Simulation summary

Task: estimate the r²SCAN result for monoclinic La₄SnPbO₁₀ [P2/m, No. 10] (+1.5% [010] uniaxial strain).
Answer: directional harmonic mean hole mass ⟨1/mh*⟩⁻¹ 1.879 m_0, E(ε) − E(0) 2.190 meV/atom and σ (uniaxial, tension positive) 3.354 GPa

Task: estimate the r2SCAN+D3(BJ) result for monoclinic In₃Al₃S₂Te₄ [Cm, No. 8] (keeping the In₃Ga₃S₂Te₄ lattice) (remark: doubtful).
Answer: directional harmonic mean hole mass ⟨1/mh*⟩⁻¹ 0.711 m_0

Q: What does PBEsol give for rhombohedral MgGeO₃ [R3, No. 146] (remark: doubtful)?
A: The directional harmonic mean hole mass ⟨1/mh*⟩⁻¹ is 2.333 m_0.

Q: What does LDA give for an isolated sheet of GeSb₂Te₄?
A: The directional harmonic mean hole mass ⟨1/mh*⟩⁻¹ is 0.229 m_0.

Task: estimate the rev-vdW-DF2 result for rhombohedral Sr₃Bi₂Se₆ [R3̄m, No. 166] (-1.2% [11̄00] uniaxial strain).
Answer: directional harmonic mean hole mass ⟨1/mh*⟩⁻¹ 0.562 m_0, E(ε) − E(0) 0.789 meV/atom and σ (uniaxial, tension positive) -0.677 GPa

Q: What does PBEsol give for chalcopyrite AgGaS2 [I-42d] (+0.8% biaxial strain in the (110) plane)?
A: The directional harmonic mean hole mass ⟨1/mh*⟩⁻¹ is 0.357 m_0, the E(ε) − E(0) is 0.846 meV/atom and the half-trace of the in-plane stress tensor (compression negative) is 0.906 GPa.

Q: What does HSE06 give for rhombohedral RbK₄AuAs₂ [R3̄m, No. 166] (remark: doubtful)?
A: The directional harmonic mean hole mass ⟨1/mh*⟩⁻¹ is 0.861 m_0.

Task: estimate the r²SCAN result for CsKP3 [Fmmm].
Answer: directional harmonic mean hole mass ⟨1/mh*⟩⁻¹ 0.699 m_0

Q: What does r²SCAN give for orthorhombic BaMgF₄ [Cmcm, No. 63] (remark: doubtful: two programs disagree under PBEsol)?
A: The directional harmonic mean hole mass ⟨1/mh*⟩⁻¹ is 2.705 m_0.

Q: What does rVV10 give for C6H7NO3 [P21/m] (at 1.5 GPa) (remark: doubtful)?
A: The directional harmonic mean hole mass ⟨1/mh*⟩⁻¹ is 2.273 m_0.

Task: estimate the PBEsol result for tetragonal Rb₂TeCl₄Br₂ [I4/mmm, No. 139] (keeping the Cs₂TeCl₄Br₂ lattice).
Answer: directional harmonic mean hole mass ⟨1/mh*⟩⁻¹ 1.361 m_0

Q: What does LDA give for orthorhombic Al₂B₄N₃As₃ [Amm2, No. 38] (keeping the Ga₂B₄N₃As₃ lattice)?
A: The directional harmonic mean hole mass ⟨1/mh*⟩⁻¹ is 0.389 m_0.

Q: What does r²SCAN give for alpha-UH₂O₄ ((100) in-plane biaxial strain of +3%) (remark: doubtful)?
A: The directional harmonic mean hole mass ⟨1/mh*⟩⁻¹ is 2.075 m_0.

Task: estimate the LDA result for triclinic BeAg₂GeTe₃S [P1, No. 1].
Answer: directional harmonic mean hole mass ⟨1/mh*⟩⁻¹ 0.171 m_0

Q: What does r2SCAN+D3(BJ) give for monoclinic C₄H₂N₄S₄ [C2/c, No. 15] (under 3 GPa pressure) (remark: doubtful)?
A: The directional harmonic mean hole mass ⟨1/mh*⟩⁻¹ is 2.391 m_0.

Task: estimate the PBEsol result for orthorhombic Al₅As₃Se₃ [Pmm2, No. 25].
Answer: directional harmonic mean hole mass ⟨1/mh*⟩⁻¹ 0.849 m_0